DFT results

With PBEsol, we obtain for HfSnO4 in No. 123 a computed band gap E_g of 0.78 eV.